DFT results

| Compound | System | Functional | Remark | Al 2p BE shift vs. pristine crystal [eV] | Final-state relaxation contribution to the Al 2p BE shift from the perfect-lattice value [eV] |
|---|---|---|---|---|---|
| corundum (alumina) | antimony replacing aluminum (Sb(Al)), charge -2, atom: Al with 6 O at 1.88 to 2.21 Å, 2.7 Å from the defect | r2SCAN ΔSCF | such values missed their lab check, which had only other elements; less sure, as charge may have moved towards the hole | -0.96 | -0.51 |